{"compound": "tetragonal AgK5O2S", "space_group": "P4/mmm", "method": "r²SCAN+rVV10", "volume [Å³ per atom]": 27.0}
{"compound": "orthorhombic Ni5Te3", "space_group": "Pmmn", "method": "DFT (r2SCAN)", "volume [Å³ per atom]": 16.3}
{"compound": "orthorhombic SnCaGe", "space_group": "Cmcm", "method": "r²SCAN+rVV10", "volume [Å³ per atom]": 25.7}
{"compound": "orthorhombic Ba4CsGe5", "space_group": "Cmcm", "method": "r²SCAN+rVV10", "volume [Å³ per atom]": 33.6}
{"compound": "triclinic AlTlAs2S5", "space_group": "P1", "method": "DFT (r2SCAN)", "volume [Å³ per atom]": 25.5}
{"compound": "Ba3CaSn2RuO10", "space_group": "P-1", "method": "DFT (r2SCAN)", "volume [Å³ per atom]": 14.2}
{"compound": "hexagonal Ac5AsP4", "space_group": "P6_3/mmc", "method": "r²SCAN+rVV10", "volume [Å³ per atom]": 31.6}
{"compound": "NaSrB2S4", "space_group": "I4/mcm", "method": "DFT (r2SCAN)", "volume [Å³ per atom]": 20.6}